When AsH3 adsorbed on bare monoclinic HfO2(001) (coverage 0.95 per nm², intact) is calculated with r²SCAN+rVV10 (remark: the surface is metastable, as it has a lower form), the shortest bond from adsorbate As to surface Hf is 2.95 Å and the largest change in As-H bond length on adsorption is -0.019 Å.
When Si-site Ag in α-quartz silica (spin state with total moment 1 μB for defect charge 0 and 0 μB for defect charge -1) is calculated with HSE06, the mass-weighted displacement ΔQ between the charge states (0/-1) is 8.06 amu^½ Å and the largest displacement of an atom between the charge states (0/-1) is 0.57 Å.